Simulation summary

the reaction MoO2Cl2(g) + 5/3 Si3H8(g) → MoSi2(s) + SiCl2(g) + 2 SiO(g) + 20/3 H2(g) / optB88-vdW//rev-vdW-DF2 (remark: this method missed its lab check, putting depositions too far uphill) / reaction energy (electronic): 1.34 eV / Gibbs free energy of reaction at 200 °C and 1 bar partial pressure of each gas: -2.74 eV / Gibbs free energy of reaction at 300 °C and 1 bar partial pressure of each gas: -3.51 eV / Gibbs free energy of reaction at 400 °C and 1 bar partial pressure of each gas: -4.28 eV